Computed values

InAl2NAs2, (11-20)-oriented slab, around 8 Å in thickness, indices relative to the ordered structure's axes, outermost As exchanged for Sb; HISS; E_vac − E_CBM 3.8 eV